DFT results

Crystal & Symmetry & System & Method & Remark & Result & measured \\
\hline
calcium scandate & Pnma & - & r²SCAN & without LO-TO splitting & highest zone-center phonon 692 cm⁻¹ & - \\
MgZrO3 & R3c & - & Boltzmann equation in the hybrid HSE06 & - & share of the lattice thermal conductivity that is tunnelling between modes at 300 K by the Boltzmann equation in HSE06 3.72 %; ratio of the best direction's lattice thermal conductivity to the worst's at 300 K by the Boltzmann equation in HSE06 1.12; lattice thermal conductivity in its worst direction at 300 K by the Boltzmann equation in HSE06 9.89 W/(m K); mean width of the phonons, as a share of their frequency, in HSE06 at 300 K 1.6 %; mean lattice thermal conductivity at 300 K by the Boltzmann equation in HSE06 10.30 W/(m K) & - \\
AlCuTe$_4$Zn$_2$ & I$\bar{4}$2m & temperature: 300, mass of: Te, mass: 79.0 & Boltzmann equation in r²SCAN, with Te's mass set to 79 & - & share of the lattice thermal conductivity that is tunnelling between modes at 300 K by the Boltzmann equation in r2SCAN, with one element's mass changed 1.06 %; share of the heat-carrying phonons' scattering that is by four-phonon collisions at 300 K by the Boltzmann equation in r2SCAN, with one element's mass changed 13.3 %; free path beyond which half of the heat is carried at 300 K by the Boltzmann equation in r2SCAN, with one element's mass changed 205.4 nm; lattice thermal conductivity along a at 300 K by the Boltzmann equation in r2SCAN, with one element's mass changed 8.98 W/(m K); lattice thermal conductivity along b at 300 K by the Boltzmann equation in r2SCAN, with one element's mass changed 8.98 W/(m K); lattice thermal conductivity along c at 300 K by the Boltzmann equation in r2SCAN, with one element's mass changed 9.12 W/(m K) & - \\
AlSbTeZn (112) & Pmm2 & - & r²SCAN & - & surface energy 0.46 J/m² & - \\
ordered In$_{0.5}$GaAl$_{0.5}$O$_3$ & P$\bar{1}$ & - & r²SCAN & - & volume 11.0 Å³ per atom & - \\
Co$_7$In$_{14}$Zr$_9$ & Fm$\bar{3}$m & - & r²SCAN & - & density 8.06 g/cm³; energy above competing phases 17 meV/atom; cohesive energy 4.27 eV/atom; states at Fermi level 0.26 per eV per atom & - \\
stannite-type CuInSe$_4$Zn$_2$ & - & - & full matrix elements in PBEsol, on HSE06's bands & - & electron mobility from full matrix elements 1800 cm²/(V s) & - \\
Mn3Al4 & Immm & - & revTPSS & - & volume 13.0 Å³ per atom & - \\
Fe$_4$MnO$_8$Zn & F$\bar{4}$3m & - & r²SCAN+U & - & largest atomic moment 4.00 μB; magnetisation 1.14 T; lead of parallel spins over the best other order -113 meV per magnetic atom & Mn0.5Zn0.5Fe2O4 (alloy, Fd-3m): saturation magnetisation 0.25 T (ceramic) \\
O$_4$ScW & P2/c & - & r²SCAN+U & - & magnetic moment 0.00 μB per atom & - \\
CuZn2AlS4 & I-42m & - & r²SCANh & - & formation energy -1.02 eV per atom & - \\
Ga$_2$GeSe & I$\bar{4}$2d & - & HSE06 & - & magnetic moment 0.00 μB per atom & - \\